Simulation summary

When monoclinic Mg1 O3 Si1 [#12] ((001) plane strained biaxially by +3%) is calculated with rigid-ion Morse (force field), the total energy per atom referenced to zero strain is 15.96 meV per atom and the average of the two in-plane principal stresses (tension taken as positive) is 7.861 GPa.
When a nanosheet of S2 Zr1 (uniaxially strained by +1.5% along a shortest lattice vector) is calculated with WC, the total energy per atom referenced to zero strain is 1.691 meV per atom and the uniaxial stress (tension positive) is 1.095 N/m.